| crystal | symmetry | system | theory | remark | result |
|---|---|---|---|---|---|
| OsO2 | P4_2/mnm | face: (0 0 1) | DFT (r2SCAN) | - | mean surface energy of the equilibrium morphology 1.70 J/m2; Wulff area fraction of the main facet family 33 %; equilibrium crystal shape (ECS) flatness 1.05; equilibrium crystal shape (ECS) elongation 1; Wadell sphericity of the Wulff polyhedron 0.95; energy of formation for a particle 5 nanometres in size -0.906 eV/atom |
| ZnInS2 | P-3m1 | - | hybrid DFT (HSE06) | - | calculated minimum vertical gap between the valence and conduction bands 2.19 eV |
| ScHf3TaC5 | R-3m | - | DFT (r2SCAN) | - | bulk modulus 238 GPa |
| monoclinic As2Se3 | P21/c | - | the study of doping limits (r2SCAN+rVV10, against HSE06's band edges) | - | E_pin(p-type) − E_VBM -0.08 eV; n-type doping limit below the conduction band minimum 0.23 eV; minimum of the electron and hole doping limits -0.08 eV |
| Rh2Hg5As4 | P4/mnc | - | r2SCAN+rVV10 | - | heat of formation -0.03 eV/atom |
| ScHf2Ge4VSe12 | C2 | - | r2SCAN+rVV10 | - | heat of formation -0.90 eV/atom |
| Zn15Hf16GeO48 (01-12) surface | R3 | - | DFT (r2SCAN) | may be polar | E_surf 1.40 J/m2 |
| MgIn2GeN4 | I-42m | - | the study of doping limits (r2SCAN, against HSE06's band edges) | - | n-type doping limit below the conduction band minimum -1.16 eV; E_pin(p-type) − E_VBM 1.32 eV |
| Ti3W10C13 | P-6 | (11-20) surface | DFT (r2SCAN) | - | E_surf 3.05 J/m2 |
| AcSnGe (041) surface | Cmmm | - | DFT (r2SCAN) | - | E_surf 0.68 J/m2 |
| Sr7BePt8F48 | R-3 | - | r2SCAN0 | - | heat of formation -2.61 eV/atom |
| Ca6Mn5TiO18 | P21/c | - | r2SCAN+U | the magnetic order is undecided | magnetic moment per atom 0.00 μB/atom |
| Na2BaPb2TeSe3 | R3m | - | r2SCAN+rVV10 | - | calculated band gap 1.70 eV |
| Cu2MgGeSe4 | I-4 | - | DFT (r2SCAN) | - | volumetric mass density 4.95 g/cm³; energy above the lowest-energy combination of other phases 25 meV/atom; atomisation energy per atom 3.51 eV/atom |
| Lu5Pd2Cu2 | I4/mmm | interstitial H | DFT (r2SCAN) | in a cell of 18 atoms | binding energy E_b of one inserted H atom 1.17 eV; volume change on inserting one H atom -1.1 Å3 |
| K2Cr4O13 (110) surface | P2_1/c | spin-unpolarized | DFT (r2SCAN) | - | E_surf 0.19 J/m2 |